ordered Mg0.5Zn0.5As2 [P2221, No. 17] by r2SCAN → theoretical Eg^dir 1.42 eV
ordered NbGaGe0.5Si0.5 [Amm2, No. 38] by r2SCAN → ΔEf -0.40 eV/atom
Li3Hf9N11 [P2/m, No. 10], (001)-oriented surface by r2SCAN → work function φ 2.64 eV
Nd4PoTe5 [Pmc21, No. 26] by HSE06 (remark: 4f levels left out) → theoretical band gap Eg 0.36 eV
R-niobium pentoxide by DD-RSH-CAM with spin-orbit coupling → theoretical energy by which the lowest direct gap exceeds the band gap with the DD-RSH-CAM functional 0.76 eV
GaAl6Sb7 [I-4m2] by HSE06 → theoretical band gap Eg 1.59 eV
rhombohedral sodium niobate [R3c, No. 161] by PBEsol → ΔEf -2.56 eV/atom; vs lab value: NaNbO3 (Pbcm): formation enthalpy -1315.9 kJ/mol (298 K)
ordered Ge0.1Si0.9 [I-4, No. 82] by HSE06 → theoretical Eg^dir 1.23 eV, theoretical band gap with SOC 1.09 eV, mass density 2.65 g/cm^3, formation energy with respect to competing phases 5 meV/atom
Sr6Cd2As2S5 [R-3m, No. 166], neutral vacant sulfur site (VS) by r²SCAN+rVV10 → total magnetic moment change ΔM upon vacancy formation 0.00 μB
IrTaO4 [P-421m, No. 113] by HSE06 → theoretical band gap Eg 2.70 eV
Cu2SiO3 [P-3, No. 147] by r2SCAN → atomic volume 20.0 Å^3/atom
ordered In2Te0.5Se2.5 [P1, No. 1] by r2SCAN → total magnetic moment per atom 0.00 μB per atom
Li2HgSiC2 [I-42d, No. 122] by r2SCAN → mass density 6.85 g/cm^3, atomization energy per atom 3.62 eV/atom
Hf26Nb2Mo4C19N13 [P4/mmm, No. 123] by r2SCAN → bulk modulus K 263 GPa
W3CrTc8Si4 [Pm-3m, No. 221] by r2SCAN → shear modulus 117 GPa, Young's modulus of elasticity 308 GPa
ordered MoSn15Ge7.5Si7.5Sb [P1, No. 1] by r2SCAN → shear modulus 27 GPa, Young's modulus of elasticity 70 GPa